Computed values

| Compound | System | Method | Remark | Anisotropic component (A∥ − A_iso)/2 of the ⁹¹Zr hyperfine tensor [MHz] |
|---|---|---|---|---|
| baddeleyite (ZrO2) | Sr substituting for Zr next to Nb substituting for Zr, charge -2, spin 1/2, about C1 symmetry, nucleus: Zr with 7 O at 1.99 to 2.31 Å, 3.92 Å from the atom with the most spin | HSE06 | hardly checked against measurements for such a metal; the isotropic part lacks core polarization | 0.71 |